DFT results

formula, case, functional, remark, Gibbs free energy barrier at 25 °C (largest rise from the reactants or any preceding minimum) [kJ mol⁻¹], lg(k/s⁻¹) per bond from Eyring theory at 25 °C and c(etchant) = 1 mol/L
aqueous-phase Si–C scission by NH2O⁻ in the Si(OH)3-CH2SiH3 cluster model of SiC or SiCO, "explicit solvation by 3 further H2O, 1 mol dm⁻³ etchant, by an associative mechanism", r2SCAN-D4/SMD//B3LYP-D4, "this method missed its lab check; B3LYP-D4 and ωB97M-V disagree, so the saddle may be misplaced", 126.3, -9.3
aqueous oxidation of the Si-H bond of Si(NH2)3-H (a cluster model of hydrogen-rich nitride or polysilazane) by H2O2, "explicit solvation by 3 extra waters, 1 molar etchant, oxidation in more than one elementary step", PBE0-D3(BJ)/SMD//B3LYP-D4, "this method missed its lab check; probably overstates the barrier, as another protonated group would leave first", 64.1, 1.6